Al1 In1 N2 (space group I4̄2d, #122), (110) facet, d_slab = 8.3 Å by PET-OMAD-S (machine-learned potential) → surface energy γ 1.86 J/m^2
bcc iron, (001) facet, d_slab = 7.0 Å by PET-OMat-S (machine-learned potential) → surface energy γ 2.67 J/m^2; vs measured: Fe (Im-3m): mean surface energy 2.1 J/m² (generally measured just below the melting point)